First-principles data

amorphous HfO2 with 6.7 OH per nm², then modified (OH replaced by F: 6.7 per nm²), recoil ejection of HfF from the surface, kick along the outward normal to the group HfF as a whole, which has 2 Hf-O and 3 Hf-F bonds to the surface and whose Hf lies 1.90 Å below the highest atom, 1.19 nm² cell at 0 K, one trajectory after a recoil of 16.91 eV, the departing fragment being the kicked atoms with any ligands that hung on them, less any that have broken away
functional: r2SCAN molecular dynamics
remark: a learned potential made the glass
rise of the departing fragment (at 14.26 fs): 0.57 Å
rise of the departing fragment (at 26.52 fs): 1.01 Å
rise of the departing fragment (at 42.92 fs): 1.51 Å
rise of the departing fragment (at 66.58 fs): 2.05 Å
rise of the departing fragment (at 95.23 fs): 2.51 Å
rise of the departing fragment (at 133.89 fs): 3.03 Å